Simulation summary

the product complex of the gas-phase ligand exchange Mo(CH2CHCH2)Cp(CO)2 + GeH4 → MoHCp(CO)2 + GeH3CH2CHCH2, singlet by ωB97X-D3(BJ) => r(Ge–C) for the bond made in the reaction 1.95 angstrom, bond order (Mayer) of the Ge–C bond formed on going from reactants to products 1.01